Computed values

Crystal; Case; Method; Remark; Initial-state O 1s core-level shift (CLS) from the mean O binding energy in the defect-free film [eV]; Initial-state contribution to the O 1s binding energy shift, referenced to the same atom with no defect present [eV]
amorphous In-Ga oxide (In:Ga = 2:1); "O atom (bonded to 3 In and 1 Ga; 2.93 Å from the defect) at interstitial H (charge -1; as a hydroxyl; nearest metals In at 2.5 Å, In at 2.6 Å, In at 2.7 Å, Ga at 2.8 Å and Ga at 3.1 Å)"; r2SCAN; "not checked against measurements; a learned potential made the glass; metals trap two of the electrons, and in HSE06 such forms are almost never as stable as charge +1; includes a lasting rearrangement of the glass; without the cell's charged background, about 0.2 eV higher per unit of positive charge; with the core hole its sign may differ"; 0.73; -0.17
a-In–Ga–Zn–O with cation ratio In:Ga:Zn = 1:3:6; "O atom (bonded to 4 Zn; 3.72 Å from the defect) at an O vacancy holding one H (charge +1; as H on metal; the missing O was bonded to 2 Ga and 1 Zn; nearest metals Ga at 1.8 Å, Ga at 1.8 Å, Zn at 2.6 Å, Zn at 3.2 Å and Ga at 3.4 Å)"; r2SCAN; "not checked against measurements; a learned potential made the glass; without the cell's charged background, about 0.2 eV higher per unit of positive charge; with the core hole its sign may differ"; 0.32; 0.15
amorphous In-Ga-Zn oxide (In:Ga:Zn = 1:1:2); "O atom (bonded to 2 Ga and 1 Zn; 3.29 Å from the defect) at an O vacancy (charge 0; the missing O was bonded to 1 In, 1 Ga and 2 Zn; nearest metals Ga at 1.6 Å, In at 1.6 Å, Zn at 2.7 Å, Zn at 2.9 Å and Ga at 3.1 Å)"; r2SCAN; "not checked against measurements; a learned potential made the glass; with the core hole its sign may differ"; -0.15; -0.21
a-In–Ga–Zn–O with cation ratio In:Ga:Zn = 1:3:2; "O atom (bonded to 1 In, 1 Ga and 2 Zn; 3.75 Å from the defect) at interstitial H (charge +1; as a hydroxyl; nearest metals Ga at 2.3 Å, Ga at 2.4 Å, Zn at 2.5 Å, Zn at 2.9 Å and Ga at 3.1 Å)"; r2SCAN; "not checked against measurements; a learned potential made the glass; includes a lasting rearrangement of the glass; without the cell's charged background, about 0.2 eV higher per unit of positive charge; with the core hole its sign may differ"; 0.36; 0.02
In-Zn-O in the amorphous phase (In:Zn at. ratio 2:1); "O atom (bonded to 2 In and 1 Zn; 2.59 Å from the defect) at interstitial H (charge +1; as a hydroxyl; nearest metals Zn at 2.4 Å, In at 2.8 Å, In at 2.8 Å, In at 2.9 Å and In at 3.2 Å)"; r2SCAN; "not checked against measurements; a learned potential made the glass; without the cell's charged background, about 0.2 eV higher per unit of positive charge; with the core hole its sign may differ"; -0.12; -0.03
Ga-Zn-O in the amorphous phase (Ga:Zn at. ratio 2:1); "O atom (bonded to 2 Ga and 1 Zn; 3.45 Å from the defect) at an O vacancy with one H 3.4 Å away (charge +1; as H on metal; the missing O was bonded to 2 Ga and 1 Zn; the metals nearest to the vacant site are Ga at 1.7 Å, Ga at 2.0 Å, Zn at 2.1 Å, Ga at 3.3 Å and Zn at 3.4 Å)"; r2SCAN; "not checked against measurements; a learned potential made the glass; without the cell's charged background, about 0.2 eV higher per unit of positive charge; with the core hole its sign may differ"; -0.14; -0.25
amorphous Ga2O3; "O atom (bonded to 3 Ga; 2.98 Å from the defect) at an O vacancy (charge +2; the missing O was bonded to 3 Ga; nearest metals Ga at 1.6 Å, Ga at 2.5 Å, Ga at 2.7 Å, Ga at 3.2 Å and Ga at 3.3 Å)"; r2SCAN; "not checked against measurements; a learned potential made the glass; without the cell's charged background, about 0.2 eV higher per unit of positive charge; with the core hole its sign may differ"; 1.03; 0.64
amorphous In-Ga-Zn oxide (In:Ga:Zn = 5:1:3); "O atom (bonded to 2 In and 2 Zn; 3.98 Å from the defect) at interstitial H (charge -1; as a hydroxyl; nearest metals Zn at 2.6 Å, Zn at 2.6 Å, In at 2.6 Å, In at 2.6 Å and Ga at 2.7 Å)"; r2SCAN; "not checked against measurements; a learned potential made the glass; metals trap two of the electrons, and in HSE06 such forms are almost never as stable as charge +1; includes a lasting rearrangement of the glass; without the cell's charged background, about 0.2 eV higher per unit of positive charge; with the core hole its sign may differ"; -0.06; 0.01
amorphous In-Ga-Zn oxide (In:Ga:Zn = 1:2:1); "O atom (bonded to 3 Ga; 3.58 Å from the defect) at an O vacancy (charge +2; the missing O was bonded to 1 In, 1 Ga and 1 Zn; nearest metals Zn at 2.5 Å, In at 2.8 Å, Ga at 2.9 Å, Ga at 3.2 Å and Zn at 3.3 Å)"; r2SCAN; "not checked against measurements; a learned potential made the glass; without the cell's charged background, about 0.2 eV higher per unit of positive charge; with the core hole its sign may differ"; 0.30; -0.13
amorphous In-Zn oxide (In:Zn = 1:3); "O atom (bonded to 4 Zn; 3.44 Å from the defect) at an O vacancy (charge +2; the missing O was bonded to 1 In and 3 Zn; nearest metals Zn at 2.1 Å, Zn at 2.1 Å, In at 2.5 Å, Zn at 2.8 Å and In at 3.3 Å)"; r2SCAN; "not checked against measurements; a learned potential made the glass; without the cell's charged background, about 0.2 eV higher per unit of positive charge; with the core hole its sign may differ"; 0.23; 0.12
Ga-Zn-O in the amorphous phase (Ga:Zn at. ratio 1:1); "O atom (bonded to 2 Ga and 1 Zn; 3.24 Å from the defect) at interstitial H (charge -1; as H on metal; nearest metals Zn at 1.7 Å, Zn at 1.7 Å, Ga at 2.6 Å, Ga at 3.0 Å and Zn at 3.4 Å)"; r2SCAN; "not checked against measurements; a learned potential made the glass; the structure isn't a minimum in HSE06; usually not the lowest form at this charge; without the cell's charged background, about 0.2 eV higher per unit of positive charge; with the core hole its sign may differ"; -0.26; 0.04
a-In–Ga–Zn–O with cation ratio In:Ga:Zn = 2:1:1; "O atom (bonded to 1 In and 2 Ga; 3.31 Å from the defect) at an O vacancy holding one H (charge -1; as H on metal; the missing O was bonded to 1 Ga and 2 Zn; nearest metals Zn at 1.6 Å, Ga at 1.6 Å, Zn at 2.6 Å, Zn at 2.7 Å and Zn at 3.4 Å)"; r2SCAN; "not checked against measurements; a learned potential made the glass; it may ionize in a larger cell; metals trap two of the electrons, and in HSE06 such forms are almost never as stable as charge +1; without the cell's charged background, about 0.2 eV higher per unit of positive charge; with the core hole its sign may differ"; -0.01; -0.25
In-Ga-O in the amorphous phase (In:Ga at. ratio 1:5); "O atom (bonded to 3 Ga; 2.37 Å from the defect) at an O vacancy with one H 4.1 Å away (charge +1; as H on metal; the missing O was bonded to 3 Ga; the metals nearest to the vacant site are Ga at 2.2 Å, Ga at 2.6 Å, Ga at 2.9 Å, Ga at 3.1 Å and Ga at 3.1 Å)"; r2SCAN; "not checked against measurements; a learned potential made the glass; without the cell's charged background, about 0.2 eV higher per unit of positive charge; with the core hole its sign may differ"; -0.09; -0.14
In-Ga-O in the amorphous phase (In:Ga at. ratio 1:2); "O atom (bonded to 2 In and 1 Ga; 3.88 Å from the defect) at an O vacancy holding one H (charge -1; as H on metal; the missing O was bonded to 3 Ga; nearest metals Ga at 1.6 Å, In at 2.2 Å, Ga at 2.3 Å, Ga at 2.9 Å and Ga at 3.4 Å)"; r2SCAN; "not checked against measurements; a learned potential made the glass; metals trap two of the electrons, and in HSE06 such forms are almost never as stable as charge +1; without the cell's charged background, about 0.2 eV higher per unit of positive charge; with the core hole its sign may differ"; -0.42; -0.26
a-In–Ga–Zn–O with cation ratio In:Ga:Zn = 3:2:1; "O atom (bonded to 3 In; 2.74 Å from the defect) at an O vacancy holding two H (charge 0; as two H on metals; the missing O was bonded to 2 In and 2 Ga; nearest metals Ga at 1.6 Å, Ga at 1.9 Å, In at 2.9 Å, In at 3.4 Å and In at 3.5 Å)"; r2SCAN; "not checked against measurements; a learned potential made the glass; includes a lasting rearrangement of the glass; with the core hole its sign may differ"; 0.21; 0.42
a-In–Ga–Zn–O with cation ratio In:Ga:Zn = 2:1:2; "O atom (bonded to 1 Ga and 2 Zn; 2.73 Å from the defect) at an O vacancy with one H 2.2 Å away (charge -1; as H on metal; the missing O was bonded to 2 In and 1 Zn; the metals nearest to the vacant site are Zn at 1.7 Å, In at 2.0 Å, In at 2.4 Å, Zn at 2.9 Å and Ga at 3.5 Å)"; r2SCAN; "not checked against measurements; a learned potential made the glass; metals trap two of the electrons, and in HSE06 such forms are almost never as stable as charge +1; without the cell's charged background, about 0.2 eV higher per unit of positive charge; with the core hole its sign may differ"; -0.04; -0.08